DFT results

Crystal & Symmetry & System & Method & Remark & Result \\
\hline
4H-silicon carbide & P63mc, No. 186 & iron atom occupying a silicon lattice site (FeSi), 4H polytype, hexagonal silicon site, q = +2, 2 unpaired spins, without phonon-carrier scattering, defect density 1e20 cm⁻³ & PBEsol (partly with r²SCAN force constants) + T-matrix and Boltzmann transport & the same calculation in r2SCAN missed its lab check on dopants that give free carriers; the defect's scattering is probably a little low; leaves out scattering by the defect's spin or reorientation; from a small supercell, whose images affect the defect strongly; sensitive to a small gap between the defect's levels & mean phonon-defect scattering rate from the force-constant change alone (2 THz) 0.14 ns⁻¹; mean phonon-defect scattering rate from the force-constant change alone (3 THz) 0.67 ns⁻¹; mean phonon-defect scattering rate from the force-constant change alone (4 THz) 2.0 ns⁻¹; mean phonon-defect scattering rate from the force-constant change alone (6 THz) 9.3 ns⁻¹; mean phonon-defect scattering rate from the force-constant change alone (8 THz) 49 ns⁻¹; mean phonon-defect scattering rate from the force-constant change alone (12 THz) 78 ns⁻¹ \\
ZnInGaO4 & R3m & Zr on In's site, ordered model, charge +1, no free-carrier scattering, 1e20 defects/cm³ & HSE06 (partly with r²SCAN force constants) + T-matrix and Boltzmann transport & the same calculation in r2SCAN missed its lab check on dopants that give free carriers; the defect's scattering is probably a little low; the change in the bonds probably reaches beyond the atoms calculated; the real, disordered material conducts heat much less well & mean phonon-defect scattering rate from the force-constant change alone (0.5 THz) 0.0087 ns⁻¹; mean phonon-defect scattering rate from the force-constant change alone (1 THz) 0.18 ns⁻¹; mean phonon-defect scattering rate from the force-constant change alone (2 THz) 2.7 ns⁻¹ \\
beta-Ga2O3 & C2/m & V on Ga's site, octahedral Ga site, charge +2, no free-carrier scattering, 1e20 defects/cm³ & PBEsol (partly with r²SCAN force constants) + T-matrix and Boltzmann transport & the same calculation in r2SCAN missed its lab check on dopants that give free carriers; the defect's scattering is probably a little low; the change in the bonds probably reaches beyond the atoms calculated; the longest shear waves are probably too slow & mean phonon-defect scattering rate from the force-constant change alone (1 THz) 1.1 ns⁻¹ \\